tetragonal GaMnNi$_{2}$ [P4/mmm, #123] / DFT (r2SCAN) / magnetization M 1.18 Bohr magnetons per atom; vs measured: GaMnNi2 (Fm-3m): saturation moment per atom = 1 μB (bulk samples)
orthorhombic TaNd$_{3}$O$_{7}$ [Cmcm, #63] / DFT (r2SCAN) (remark: 4f moments left out) / magnetization M 0.00 Bohr magnetons per atom
monoclinic NbTi$_{5}$C$_{5}$ [C2/m, #12] / DFT (r2SCAN) / magnetization M 0.00 Bohr magnetons per atom
orthorhombic Sn$_{3}$FeMn$_{2}$ [Cmmm, #65] / r²SCAN+rVV10 / magnetization M 0.00 Bohr magnetons per atom
Bi25GaO39 [P1] / DFT (r2SCAN) / magnetization M 0.00 Bohr magnetons per atom
hexagonal Ta$_{3}$Sn$_{5}$O$_{12}$F [P6$_{3}$/m, #176] / DFT (r2SCAN) / magnetization M 0.00 Bohr magnetons per atom
Cd11Zn4TaTe16 [Cm] / r²SCAN+rVV10 (remark: the magnetic order is undecided) / magnetization M 0.09 Bohr magnetons per atom
tetragonal CdHgMg$_{2}$Se$_{4}$ [I-42m, #121] / DFT (r2SCAN) / magnetization M 0.00 Bohr magnetons per atom
Ti8V15O52(PO4) [R3] / DFT (r2SCAN) / magnetization M 0.00 Bohr magnetons per atom
Nb4InC3 [P63/mmc] / DFT (r2SCAN) / magnetization M 0.00 Bohr magnetons per atom
tetragonal AuLa$_{4}$ [I4/m, #87] / DFT (PBEsol) / magnetization M 0.00 Bohr magnetons per atom
Hf2Zr2O [P-3m1] / r²SCAN+rVV10 / magnetization M 0.00 Bohr magnetons per atom
Sm2Pd5Cu5 [Pmmm] / DFT (r2SCAN) (remark: 4f moments left out) / magnetization M 0.00 Bohr magnetons per atom
tetragonal Pt$_{3}$CaGe [P4mm, #99] / DFT (r2SCAN) / magnetization M 0.00 Bohr magnetons per atom
Hf3Se2 [P63/mmc] / r²SCAN+D4 / magnetization M 0.00 Bohr magnetons per atom
KSbTeO6 [P-31c] / hybrid DFT (HSE06) / magnetization M 0.00 Bohr magnetons per atom
rhombohedral CuLi$_{3}$F$_{6}$ [R-3, #148] / r²SCAN+U+rVV10 (remark: the magnetic order is undecided) / magnetization M 0.00 Bohr magnetons per atom
orthorhombic Ni$_{2}$MgY$_{2}$ [Cmmm, #65] / DFT (r2SCAN) / magnetization M 0.00 Bohr magnetons per atom
rhombohedral Al$_{3}$Fe$_{8}$ [R-3m, #166] / DFT (r2SCAN) / magnetization M 1.80 Bohr magnetons per atom
monoclinic GaCuTeSe [Cc, #9] / DFT (r2SCAN) / magnetization M 0.00 Bohr magnetons per atom
Zn2GeTe4 [I-4] / HSE06+D3 / magnetization M 0.00 Bohr magnetons per atom
Y2InN [Cmcm] / DFT (r2SCAN) (remark: the magnetic order is undecided) / magnetization M 0.15 Bohr magnetons per atom
orthorhombic TbSeBr [Pmmn, #59] / r²SCAN+rVV10 (remark: 4f moments left out) / magnetization M 0.00 Bohr magnetons per atom
monoclinic HgPb$_{15}$O$_{16}$ [Cm, #8] / HSE06+D3 / magnetization M 0.00 Bohr magnetons per atom